1. gaseous V(NEtMe)2⁻, anion of: bis(ethylmethylamido)vanadium: ωB97M-V//ωB97X-D3(BJ) lowest-energy spin multiplicity 5
2. hexagonal ReB2, at the r2SCAN equilibrium geometry: PBEsol + Boltzmann transport with a constant mean free path (remark: not checked against measurements) orbital magnetoresistance with the field perpendicular to the current (three-axis average, field × mean free path = 100 T nm) 0.15 %, orbital magnetoresistance with the field perpendicular to the current (three-axis average, field × mean free path = 1000 T nm) 7.8 %, orbital contribution to the longitudinal magnetoresistance at Bλ = 100 T nm, averaged over x, y and z 0.064 %, orbital contribution to the longitudinal magnetoresistance at Bλ = 1000 T nm, averaged over x, y and z 3.6 %
3. Hf0.5Zr0.5O2 in the tetragonal P42/nmc phase with 6.25% germanium substitution on the cation sublattice, -1% biaxial strain relative to the polar phase's (111) plane, lowest-energy orientation for this phase, one Hf15Zr15Ge2O64 SQS cell: GGA-PBEsol (remark: not checked against measurements; the tetragonal cell is distorted, and is tetragonal only on average) average ion-clamped dielectric constant ε_∞ 5.24
4. Al in place of one N atom 4.8 Å below the N-terminated ε-TaN(10-11) surface: BEEF-vdW on rescaled rev-vdW-DF2 geometries (remark: the same calculation in rev-vdW-DF2 missed its lab check on pure metals) substitution energy (Al taken from solid Al, N returned to gaseous NH3 minus 3/2 H2) 7.74 eV
5. gaseous Zn(NHMe)2, name: bis(methylamido)zinc: PBE0-D3(BJ)//ωB97X-D3(BJ) (remark: not checked against measurements; the ion is at best metastable) adiabatic EA -0.16 eV, vertical detachment energy of the anion 0.87 eV
6. gaseous GeCl3(NEt2), name: trichloro(diethylamino)germane: binary-encounter-Bethe (BEB) theory on Hartree-Fock orbitals with an ωB97M-V threshold (remark: not checked against measurements) electron-impact ionization rate constant (Maxwellian EEDF, T_e = 2 eV) 3.9e-16 m³/s, electron-impact ionization rate constant (Maxwellian EEDF, T_e = 3 eV) 3.6e-15 m³/s, electron-impact ionization rate constant (Maxwellian EEDF, T_e = 5 eV) 2.6e-14 m³/s, electron-impact ionization rate constant (Maxwellian EEDF, T_e = 10 eV) 1.5e-13 m³/s
7. slab model of the orthorhombic Pca21 Hf0.5Zr0.5O2 (011) surface (free-standing, 4 cation layers), P ∥ c, alternating Hf/Zr planes, unpassivated: r2SCAN+rVV10 (remark: not checked against measurements; it may have no barrier to the lower form; only metastable; the k-mesh can miss a band edge) electron affinity of the P+ face measured from the bulk E_C 1.69 eV, electron affinity χ of the negatively poled surface, referenced to the bulk conduction band minimum 2.19 eV
8. polar orthorhombic (Pca21) HfO2 with Zr on 50% of the cation sites, with the dopants filling adjacent cation planes in turn, normal to the polar phase's c axis, stress-free, Hf16Zr16O64 cell, uniform polarization reversal with oxygen crossing the cation planes, through Pbcm: HSE06 on r2SCAN+rVV10 geometries (remark: not checked against measurements) energy barrier to polarisation reversal, ΔE_b 181.9 meV per formula unit